PBEsol ΔSCF on r2SCAN+rVV10 geometries predicts that an O atom (in C6H15HfO3; bonded to C and Hf; one of 2 alike) of the adsorbed product of the step O-Hf(OiPr)3* + H2O → O-Hf(OH)(OiPr)2* + iPrOH (earlier: Hf(OiPr)4 monomer binds at O-H and loses OiPr as iPrOH) on α-cristobalite SiO2(101) surface with 4.9 single silanol groups per nm² (0.61 nm⁻² coverage) (remark: its lab check passed, but had no case like this; the product may have lower forms) has a core-level O 1s binding energy (from the vacuum level of the adsorbate-free surface, calibrated to one measured line) of 536.94 eV and a core-level O 1s binding-energy shift (relative to the substrate's own line) of -1.01 eV.